Computed values

Calculations on Cd3Mg2Te6Zn (C222) (+1% uniaxial strain along [100]) with DFT (PBE) yield a CBM effective mass of 0.10 m_0.